compound	space group	functional	theoretical bandgap [eV]
YSb<sub>3</sub>S<sub>6</sub>	No. 11	an optimally tuned hybrid with spin-orbit coupling	1.55
half-Heusler LiMgSb	-	r2SCAN meta-GGA	1.53
Ca<sub>6</sub>ZrO<sub>8</sub>	No. 225	HSE06 hybrid DFT	5.76
LiCa<sub>7</sub>(O<sub>2</sub>)<sub>8</sub>	No. 1	r2SCAN0	2.90